With r2SCAN meta-GGA, we obtain for interstitial B at the Σ9 (221)[1-10] symmetric tilt grain boundary in fluorite CoSi2 (with 0.79 solute atoms per square nanometre) (remark: the solute's site lies off the boundary plane) a boron solute charge by Bader partitioning of -1.96 e and a GB expansion along the plane normal, referenced to the clean GB of 0.03 angstrom.